Task: estimate the r²SCAN result for a pair of substitutional chlorine atoms on the Mo sublattice of Mo (Im3̄m) (108 sites, pair separation 4.46 Å, site-to-site distance 4.46 Å, zero shared host neighbours) (remark: this method missed its lab check on indium's pairs in Cu and Ag; may not be converged with the k-mesh).
Answer: binding energy (positive for attraction) 0.055 eV

Q: What does RPBE on rescaled r2SCAN geometries give for the Ti-Cl complex (substitutional Ti and off-center substitutional Cl on two Ru sites) in Ru (P6₃/mmc) (supercell, N_sites = 96) (remark: the same calculation in r2SCAN missed its lab check on indium's pairs in Cu and Ag; may include binding to the vacancy beside Cl)?
A: The maximum binding energy among the configurations examined (attraction positive) is 0.340 eV.

Q: What does r²SCAN give for a pair of substitutional manganese atoms on the Cu sublattice of Cu (Fm3̄m) (spin-up/spin-down pair at r = 2.58 Å, sites 2.53 Å apart in the undistorted lattice, 4 matrix atoms neighbouring both, periodic cell of 108 sites) (remark: this method missed its lab check on indium's pairs in Cu and Ag)?
A: The binding energy (positive for attraction) is -0.014 eV.